Simulation summary

compound	method	remark	formation energy [eV]
fourfold vacancy in HfO2 at Δμ(O) = −2.6 eV	VASP (HSE06 single points, Freysoldt)	Fermi level 2 eV below the conduction edge	3.95